Calculated properties

HSE06 hybrid DFT gives CsLaTi2O6 (C2/m, monoclinic) a mean distance from the Cs site to its 4 nearest neighbours of 2.869 Å.